We ran DD-RSH-CAM on interstitial silver (Ag$_\text{i}$) in cubic ordered Mg$_{0.125}$Zn$_{0.875}$Se [F$\bar{4}$3m] (alloy with ordered site occupancies) (remark: a lower state may be missing; this method missed its lab check) and found that its highest thermodynamically stable charge state is 1 e and its lowest stable charge state q is 0.00 e.

We ran r2SCAN on HSE06 geometries on the hydrogen–aluminum complex (H$_\text{i}$–Al$_\text{Hf}$) in orthorhombic hafnium oxide (HfO$_2$) [Pca2$_1$] (charge -1, spin 1/2, about C1 symmetry, nucleus: Al with 6 O at 1.87 to 2.04 Å, part of the defect, 3.9 Å from the atom with the most spin) (remark: this charge is never the stable one; the electron may be partly the host's own; the isotropic part lacks core polarization) and found that its isotropic ²⁷Al HFCC is 0.93 MHz and its b(²⁷Al) = (A$_∥$ − A$_{iso}$)/2 is 0.34 MHz.

When the aqueous cleavage of the Si-O bond of Si(OH)3-OCH3 (a cluster model of deposited SiO2) by water (helped by H3PO4) (3 additional explicit H₂O, etchant at 1 mol L⁻¹, associative reaction path) is calculated with ωB97M-V/C-PCM//B3LYP-D4 (remark: this method missed its lab check), the ΔG of the reactant complex vs. separated reactants (25 °C) is 32.3 kJ mol⁻¹, the Gibbs energy of activation for TS1 measured from the separated reactants (Si-O formation and H transfer, 25 °C) is 73.9 kJ mol⁻¹, the ΔG of the adduct intermediate with respect to the separate reactants at 25 °C is 71.4 kJ mol⁻¹ and the Gibbs free energy change from the separated reactants to the product complex at 25 °C is 20.5 kJ mol⁻¹.

When a Zn atom (bonded to 3 O; 3.54 Å from the defect) at an O vacancy (charge 0; the missing O was bonded to 2 In and 2 Zn; nearest metals Zn at 1.5 Å, In at 1.9 Å, In at 2.3 Å, Zn at 2.3 Å and Zn at 3.5 Å) in a-In–Ga–Zn–O with cation ratio In:Ga:Zn = 3:1:1 is calculated with HSE06 on r2SCAN geometries (remark: such values missed their lab check; a learned potential made the glass; it may ionize in a larger cell), the ⁶⁷Zn NQCC (C_Q) is 48.8 MHz.

We ran DFT (PBEsol) on the band of the C-C stretch of CH3 bonded to C (2 modes per cell) at the reacting site after the step ZnEt2 → ZnEt* + Et* on Ru(0001) covered by a quarter monolayer of hcp-hollow O in a (2×2) structure (1.0 nm² surface cell) (remark: not checked against measurements; the product may have lower forms) and found that its out-of-plane IR intensity per cell is 0.2 km/mol.

When the copper–germanium complex (Cu$_\text{i}$–Ge$_\text{Si}$) in alpha-quartz SiO$_2$ [P3$_2$21] (charge 0, spin 1/2, about C1 symmetry, nucleus: Si with 4 O at 1.61 to 1.62 Å, 2.78 Å from the atom with the most spin) is calculated with hybrid DFT (HSE06) (remark: this charge is never the stable one; the isotropic part lacks core polarization), the ²⁹Si principal hyperfine coupling constant (smallest in magnitude) is -1.89 MHz, the middle principal silicon-29 HFC value by magnitude is -2.18 MHz and the ²⁹Si principal hyperfine coupling constant of largest magnitude is -7.59 MHz.

When the dissociative step H$_2$* → 2 H* on the Rh(111) slab precovered to 1.9 hfac nm⁻² (1.57 nm² cell, hfac: hexafluoroacetylacetonate) is calculated with rev-vdW-DF2 (remark: this method missed its lab check on clean surfaces' barriers; the clean surface's cell may differ in width), the ΔE$_{TS}$ relative to the clean surface (gas-phase reference for both) is 0.05 eV.

We ran rev-vdW-DF2 on the band of the umbrella of GeH3 bonded to Sn (one mode per cell) at the reacting site after the step Ge2H6(g) → GeH3* + GeH3* (at the two atoms of one dimer (bare Si and bare Sn)) on (001) face of silicon (2×1 structure, rest of the surface covered with H) (2.4 nm² surface cell) (remark: not checked against measurements; the product may have lower forms) and found that its out-of-plane IR intensity per cell is 73 km/mol.

We ran DFT (r2SCAN) on Si substituting for Mo at the coincidence interface of tetragonal MoSi2(110) with β-Si3N4(0001) (substituting on the most open Mo site, one antisite atom per 0.53 nm², matched at 3:1 surface cells, rotated by 29.9°, Si3N4 strained by 3.1% and 2.8%) (remark: not checked against measurements; an idealized interface, with no sites tried inside the Si3N4; the two sides sheared, so it depends on the coverage) and found that its segregation energy from substitutional solution in the MoSi$_2$ bulk (negative when the solute is bound) is -4.25 eV.

We ran r2SCAN+rVV10//rev-vdW-DF2 on the reaction Cu(P(CH3)3)(Cp)* → Cu(Cp)* + P(CH3)3* on Al/Cu-terminated θ-CuAl2(101) (remark: this method puts whole depositions too far uphill; a bond is so stretched that an adsorbate may be little more than its pieces) and found that its surface reaction energy ΔE, each adsorbate in its own cell is -1.02 eV.

We ran r2SCAN on HSE06 geometries on As on N's site next to Mn on Ga's site in wurtzite GaN [P63mc] (charge +2, spin 1, about C3v symmetry, nucleus: Ga with 3 N at 1.92 Å and 1 As at 2.32 Å, 3.8 Å from the atom with the most spin, mean of 3 alike) and found that its ⁶⁹Ga quadrupole coupling constant is 23.1 MHz and its spin density integrated over the atom's Voronoi cell is 0.007 electrons.

We ran DD-r2SCAN on palladium on the zirconium site (PdZr) in m-ZrO$_2$ (total magnetic moment 2 μB for q = +2 and 1 μB for q = +1, metastable configuration at q = +1) (remark: the same atoms are lower as another defect; the host also self-traps holes; such barriers missed their lab check, and real ones can be far lower) and found that its classical activation energy for hole capture at charge +1, from the CC diagram is 0.01 eV and its Marcus barrier for valence-band hole capture by the +1 charge state is 0.01 eV.